First-principles data

HSE06 on r2SCAN+rVV10 geometries run on single-layer SnS with the SnS structure, at +2% biaxial strain, relaxed from a polar start (remark: not checked against measurements) finished: computed E_gap = 2.36 eV
r2SCAN+rVV10 run on (100) 180° domain wall in orthorhombic Pca21 HfO₂, with the tetragonal pattern reversed and the polar layers shifted by half a cell (remark: not checked against measurements) finished: computed E_gap (of a single domain, on the supercell's k-mesh) = 4.97 eV, computed E_gap (with the walls, on the supercell's k-mesh) = 4.84 eV, valence band maximum referenced to the monodomain VBM = -0.01 eV, conduction band minimum relative to that of a single domain = -0.15 eV
PBEsol run on Zn/Ti co-doped rocksalt AlN with 8.33% Zn and 8.33% Ti on the cation sites, stress-free, one quasi-random Al40Zn4Ti4N48 cell (remark: the same calculation in HSE06 missed its lab check) finished: computed E_gap (counting any defect levels) = 1.24 eV
HSE06 on r2SCAN+rVV10 geometries run on Hf₀.₅Zr₀.₅O₂:Y (12.5 cat%) in the monoclinic P21/c phase with compensating V_O on 3.12% of sites, clamped to the polar phase's (001) plane at -2% biaxial strain, in its own lowest orientation, one quasi-random Hf14Zr14Y4O62 cell (remark: not checked against measurements) finished: computed E_gap (counting any defect levels) = 5.23 eV